Simulation summary

DD-RSH-CAM run on YAG (Y3Al5O12) (Ia-3d), K on Y's site finished: d_min(K–O), q = +1 = 2.45 Å, potassium displacement from the lattice site in the +1 charge state = 0.08 Å, d_min(K–O), q = 0 = 2.46 Å, potassium displacement from the lattice site in the 0 charge state = 0.00 Å, d_min(K–O), q = -1 = 2.48 Å, potassium displacement from the lattice site in the -1 charge state = 0.01 Å